| formula | space group | case | method | remark | result |
|---|---|---|---|---|---|
| LuZrPSe | R3m, no. 160 | - | rev-vdW-DF2 | - | electronic density of states near the Fermi level (within about 0.2 eV) 0.297 states/eV per atom; mean magnitude of the group velocity on the Fermi surface 3.351 10⁵ m/s |
| RuPt3 | Pmmm, no. 47 | using the RuIr3 cell parameters | DFT-PBEsol | - | electronic density of states near the Fermi level (within about 0.2 eV) 1.202 states/eV per atom |
| Pd7Sn | Fm-3m, no. 225 | - | SOGGA | - | electronic density of states near the Fermi level (within about 0.2 eV) 1.206 states/eV per atom |
| MnCoZn4 | P4/mmm, no. 123 | -3% [100] uniaxial strain, lateral dimensions fixed | DFT-PBEsol | - | electronic density of states near the Fermi level (within about 0.2 eV) 0.561 states/eV per atom; maximum local spin moment 2.558 Bohr magnetons; strain energy E_s 7.458 meV per atom; uniaxial stress (+ tensile, − compressive) -6.689 GPa |
| BaGe2Si2 | P-3m1, no. 164 | - | DFT-r2SCAN | - | electronic density of states near the Fermi level (within about 0.2 eV) 0.239 states/eV per atom; direction-averaged Drude plasma frequency 4.167 eV; Drude plasma frequency for light polarized in the basal plane 4.600 eV; intraband plasma frequency ω_p (E ∥ c) 3.127 eV; mean ρ_0 × λ over crystal directions 25.02 10⁻¹⁶ Ω m²; (ρλ)_ab 21.77 10⁻¹⁶ Ω m² |
| LaPdMnGe2 | I-4m2 | - | DFT (LDA) | - | electronic density of states near the Fermi level (within about 0.2 eV) 0.582 states/eV per atom; DOS spin polarization near E_F -4.20 %; maximum local spin moment 3.302 Bohr magnetons |
| ZrNbV2N4 | Pmm2, no. 25 | - | DFT-HSE06 | - | electronic density of states near the Fermi level (within about 0.2 eV) 0.354 states/eV per atom |
| Hf4PdHg | P4/mmm, no. 123 | - | DFT-r2SCAN | - | electronic density of states near the Fermi level (within about 0.2 eV) 0.609 states/eV per atom |
| Zr3Al | Pmmn | on the lattice of Zr3Sn | DFT-PBEsol | doubtful: the average over energy may be far from the value at the Fermi level itself, and can even change the other way | electronic density of states near the Fermi level (within about 0.2 eV) 0.976 states/eV per atom |
| Nb2Ru | I4/mcm, no. 140 | using the Nb2Fe cell parameters | r²SCAN+rVV10 | - | electronic density of states near the Fermi level (within about 0.2 eV) 0.940 states/eV per atom |
| Ge8SiC | Imm2 | -3.6% biaxial strain in the (001) plane | GFN1-xTB (tight binding) | - | electronic density of states near the Fermi level (within about 0.2 eV) 0.116 states/eV per atom; strain energy E_s 24.26 meV per atom; mean in-plane stress σ_∥ (positive = tensile) -5.019 GPa |
| CdSc2Ag | P4/mmm | on the lattice of CdY2Ag | DFT-HSE06 | - | electronic density of states near the Fermi level (within about 0.2 eV) 0.680 states/eV per atom; mean magnitude of the group velocity on the Fermi surface 5.019 10⁵ m/s |
| Ta2P3 | P-6m2, no. 187 | using the Mo2P3 cell parameters | HSE12s | - | electronic density of states near the Fermi level (within about 0.2 eV) 0.425 states/eV per atom |
| dititanium nitride (Ti2N) | R-3m, no. 166 | P = 8 GPa | DFT-HSE06 | - | electronic density of states near the Fermi level (within about 0.2 eV) 0.566 states/eV per atom; mean magnitude of the group velocity on the Fermi surface 4.354 10⁵ m/s |
| GaSn | C2/m, no. 12 | - | WC | - | electronic density of states near the Fermi level (within about 0.2 eV) 0.465 states/eV per atom |
| Pb2TeSe4S2 | C2 | - | r²SCAN+rVV10 | - | electronic density of states near the Fermi level (within about 0.2 eV) 0.438 states/eV per atom |
| TiAl5 | C2/m, no. 12 | - | DFT-r2SCAN | - | electronic density of states near the Fermi level (within about 0.2 eV) 0.630 states/eV per atom |
| TaNi2Cu | Pmmm, no. 47 | - | OFR2 | - | electronic density of states near the Fermi level (within about 0.2 eV) 0.720 states/eV per atom; mean magnitude of the group velocity on the Fermi surface 3.580 10⁵ m/s |
| Co2Zn2Ge | P-3m1 | - | DFT (LDA) | - | electronic density of states near the Fermi level (within about 0.2 eV) 0.604 states/eV per atom |
| IrCuAl2 | P-6m2, no. 187 | using the NiCuAl2 cell parameters | r²SCAN+rVV10 | - | electronic density of states near the Fermi level (within about 0.2 eV) 0.457 states/eV per atom; direction-averaged Drude plasma frequency 6.960 eV; Drude plasma frequency for light polarized in the basal plane 6.041 eV; intraband plasma frequency ω_p (E ∥ c) 8.505 eV; mean ρ_0 × λ over crystal directions 8.374 10⁻¹⁶ Ω m²; (ρλ)_ab 9.551 10⁻¹⁶ Ω m² |
| In4AuCu | I422, no. 97 | - | r²SCAN+SOC | - | electronic density of states near the Fermi level (within about 0.2 eV) 0.369 states/eV per atom |
| TaPt3Zn2 | P4/mmm, no. 123 | - | r²SCAN-L | - | electronic density of states near the Fermi level (within about 0.2 eV) 0.376 states/eV per atom |
| Nb4Ti3Mo2 | P-3m1, no. 164 | - | HISS | - | electronic density of states near the Fermi level (within about 0.2 eV) 0.827 states/eV per atom |
| In4N2PSb | Cm, no. 8 | - | DFT-HSE06 | - | electronic density of states near the Fermi level (within about 0.2 eV) 0.121 states/eV per atom |
| YNi3Al2 | Cmmm, no. 65 | using the YNi3Ga2 cell parameters | DFT (LDA) | - | electronic density of states near the Fermi level (within about 0.2 eV) 0.760 states/eV per atom |
| Nb3Rh | Fm-3m | - | DFT (LDA) | - | electronic density of states near the Fermi level (within about 0.2 eV) 0.681 states/eV per atom; ΔE (vs. Pm-3n phase) 51.11 meV per atom |
| Cs2AuCdI | P4/nmm, no. 129 | P = 4 GPa | DFT-HSE06 | doubtful | electronic density of states near the Fermi level (within about 0.2 eV) 0.210 states/eV per atom |
| Zr2Bi | I4/mmm, no. 139 | - | DFT-HSE06 | - | electronic density of states near the Fermi level (within about 0.2 eV) 0.541 states/eV per atom |
| Cu2MoBr6 | R-3, no. 148 | -2.4% isotropic strain within the (0001) plane | optB86b-vdW | - | electronic density of states near the Fermi level (within about 0.2 eV) 0.475 states/eV per atom; DOS spin polarization near E_F 99.11 %; maximum local spin moment 1.788 Bohr magnetons |
| OsPt4 | I4/m, no. 87 | - | DFT-HSE06 | - | electronic density of states near the Fermi level (within about 0.2 eV) 0.553 states/eV per atom; shear modulus (VRH average) 139.9 GPa; Hill Young's modulus E_H 365.6 GPa; c11 473.9 GPa; c12 224.5 GPa; c13 246.2 GPa |
| Sr5Ga | P4/mmm | - | AM05 | - | electronic density of states near the Fermi level (within about 0.2 eV) 1.085 states/eV per atom |
| HfAu3S4 | P-43m | - | SCAN | - | electronic density of states near the Fermi level (within about 0.2 eV) 0.869 states/eV per atom |